| Crystal | System | Theory | Remark | Result |
|---|---|---|---|---|
| gallium arsenide | Si-vacancy pair (Si_As–V_Ga), total magnetic moment 1 μB for q = -1 and 0 μB for q = -2 | DFT-HSE06 | one charge is never the lowest (negative U); from an extrapolated curve; such barriers missed their lab check, and real ones can be far lower | ΔEb for hole capture, q = -2 (classical, from potential energy curves along the configuration coordinate) 0.41 eV |
| a-InZnO (In:Zn = 1:3) | Zn atom (bonded to 4 O; to 3 O without the defect; 3.92 Å from the defect) at interstitial H (charge +1; as a hydroxyl; nearest metals Zn at 2.4 Å, Zn at 2.5 Å, In at 2.6 Å, In at 2.9 Å and Zn at 2.9 Å) | LAK on r²SCAN geometries | such values missed their lab check; a learned potential made the glass; includes a lasting rearrangement of the glass | C_Q (e²qQ/h) of ⁶⁷Zn 30.9 MHz |
| a-InGaZnO4 surface at a coverage of 6.9 OH/nm² | band of the Ti-Cl stretch of Cl bonded to Ti (mixed with the Ti-Cl stretch of Cl bonded to Ga and Ti; Zn-O stretch of OH bonded to two Zn; the lower in wavenumber of 2 such; one mode per cell) at the reacting site after the step O-H* + TiCl4 → O-TiCl3* + HCl, cell area 1.2 nm² | r²SCAN+rVV10 | not checked against measurements; one small patch, and a learned potential made the glass; the product may have lower forms; less sure, as it couples to atoms that were held | IR intensity per cell from the dynamic dipole normal to the surface 24 km/mol |
| amorphous In-Ga-Zn-O (In:Ga:Zn = 4:1:1) | O atom (bonded to 4 In; 3.00 Å from the defect) at interstitial H (charge -1; as H on metal; nearest metals In at 1.8 Å, In at 3.1 Å, In at 3.4 Å, In at 3.5 Å and In at 3.5 Å) | DFT-r2SCAN | such values missed their lab check; a learned potential made the glass; usually not the lowest form at this charge | ¹⁷O quadrupole coupling constant (C_Q) 1.41 MHz; asymmetry ηQ of the quadrupole coupling tensor 0.27 |
| Pca2₁ HfO2 with Al on 6.25% and Mo on 3.12% of the cation sites | stress-free, single Hf29Al2MoO64 special quasirandom structure, collective polarization reversal through the nonpolar tetragonal intermediate | DFT-PBEsol | not checked against measurements; the tetragonal structure is distorted | ferroelectric switching energy barrier 47.1 meV per formula unit; total energy change on polarization reversal with the dopant configuration frozen 9.6 meV per formula unit; ferroelectric polarization Ps along c, half of the total reversal 2P_s 49.0 μC/cm2 |
| CH3CHCHN(CH3)CH3 on the Al/Cu-terminated (101) facet of the θ phase of CuAl2 | - | optB88-vdW//rev-vdW-DF2 | the same calculation in rev-vdW-DF2 missed its lab check on binding energies | adsorption free energy in the harmonic approximation at 200 °C and 10 Pa 0.33 eV; adsorption free energy in the harmonic approximation at 300 °C and 10 Pa 0.60 eV; adsorption free energy in the harmonic approximation at 400 °C and 10 Pa 0.87 eV |
| pristine wurtzite ZnO(10-10) | reaction TiCl3* → TiCl2* + Cl* (further dissociation; following TiCl4 → TiCl3* + Cl*; the grafted Ti is bonded to two O of the surface), 1.34 nm² surface cell | r²SCAN+rVV10 | not checked against measurements | energy of reaction -0.64 eV; ΔEr (product at best site found) -0.99 eV |
| α-cristobalite SiO2(101), reconstructed and bearing NH2, with 3.7 HF nm⁻² adsorbed | 1.63 nm² surface cell | r²SCAN+rVV10 | the surface is metastable, as it has a lower form | mean net atomic charge (Bader) of added H with 1 N neighbours 0.40 e; average H-N distance for added H with 1 bonded N neighbors 1.018 angstrom |
| amorphous In-Ga-Zn-O (In:Ga:Zn = 1:4:1) | pristine structure | HSE06 on r²SCAN geometries | such values missed their lab check, which had only other elements; a learned potential made the glass | ¹¹⁵In C_Q magnitude averaged over sites and over 8 quenched models 210 MHz; site-averaged absolute QCC (C_Q) of In-115, minimum among 8 quenched structures 176 MHz; average magnitude of the ¹¹⁵In quadrupole coupling constant C_Q, highest of 8 melt-quenched structures 238 MHz; 1σ scatter of the mean quadrupole coupling constant magnitude C_Q of ¹¹⁵In over 8 quenched samples 22 MHz |
| one O atom on free-standing graphene with a four-atom hole (one C and its three neighbours) whose 6 rim atoms each carry one H | - | HSE06-D3(BJ) on r²SCAN+rVV10 geometries | r2SCAN+rVV10 missed the one such barrier measured; only between two bound sites, not for getting free; partly strain, at r2SCAN+rVV10's lattice constant | permeation barrier across the sheet relative to the landing site 3.10 eV |
| (10-10)-oriented β-Si3N4 with HBr adsorbed on its bare surface to an areal density of 4.5 nm⁻² | 1.32 nm² surface cell | r²SCAN+rVV10 | a rebuilt layer, which a real surface needn't reach | mean net atomic charge (Bader) of added Br with 1 Si neighbours -0.72 e; average Br-Si distance for added Br with 1 bonded Si neighbors 2.255 angstrom |
| amorphous In-Ga-Zn-O (In:Ga:Zn = 3:1:2) | metal atom (of those within 4 Å) whose 1s level changes most at interstitial H (charge +1) | LAK on r²SCAN geometries | such values missed their lab check, which had only other elements; a learned potential made the glass; some sites aren't minima in HSE06; some sites include a lasting rearrangement of the glass | mean magnitude of the ¹¹⁵In quadrupolar coupling constant C_Q over 11 sites where that atom is In 233 MHz; smallest absolute ¹¹⁵In quadrupole coupling constant C_Q among 11 sites where the atom is In 118 MHz; highest absolute value of C_Q(¹¹⁵In) across 11 sites occupied by indium 325 MHz; ¹¹⁵In NQCC (C_Q) magnitude scatter (1σ, N = 11 In sites) 73 MHz; mean abs(C_Q) of ¹¹⁵In bonded to 5 O (5 sites) 250 MHz |